Computed values

## Al₇BN₈ (Cm, No. 8), Br on the N site (BrN), an ordered alloy, on the 2a site with 1 B + 3 Al neighbours at a mean 1.83 Å
r²SCAN results
remark: this charge state isn't settled
distance from the Br atom to its nearest neighbour, Al (charge +2): 2.29 Å
displacement of the Br atom from the lattice site (charge +2): 0.15 Å
distance from the Br atom to its nearest neighbour, Al (charge 0): 2.29 Å
displacement of the Br atom from the lattice site (charge 0): 0.06 Å
distance from the Br atom to its nearest neighbour, B (charge -2): 1.90 Å
displacement of the Br atom from the lattice site (charge -2): 1.79 Å